{"formula": "amorphous solid Ti48W12N40", "case": "quenched from the melt", "xc": "DFT-PBEsol", "remark": "a learned potential made the glass", "electronic DOS N(ε_F) per atom [states/(eV atom)]": 0.51}
{"formula": "iridium", "sg": "Fm-3m", "case": "Sc in solid solution", "xc": "optB86b-vdW on r2SCAN geometries", "remark": "the same calculation in r2SCAN missed its lab check on differences between solutes", "equilibrium E_a for diffusion via vacancies, from the ground-state site [eV]": 4.24}
{"formula": "β-Si3N4(10-10) with 4.5 NH2 and 4.5 NH per nm²", "case": "gain peak (mostly the bend of NH bonded to two Si) in the infrared difference spectrum (after less before, reacting groups only, field normal to the surface, 20 cm-1 line width) of the step N-H* + HfCl4 → N-HfCl3* + HCl, 1.3 nm² cell", "xc": "r2SCAN+rVV10", "remark": "not checked against measurements; the product may have lower forms", "IR intensity gain per cell, expressed as a single line of equal peak height [km/mol]": 1.4}
{"formula": "Al5W", "sg": "P6_322", "case": "v(Al)-N(i) associate, vacant Al site, Wyckoff position 2d", "xc": "DFT-r2SCAN", "remark": "not checked against measurements; probably only metastable against splitting into two defects", "relative formation energy of N (most stable site = 0) under extreme Al-rich conditions, at which a native defect forms at no energy cost [eV]": 2.78, "relative formation energy of N (most stable site = 0) under extreme W-rich conditions, at which a native defect forms at no energy cost [eV]": 2.24, "formation energy relative to the most stable N site, at the midpoint of the chemical potential range [eV]": 2.51}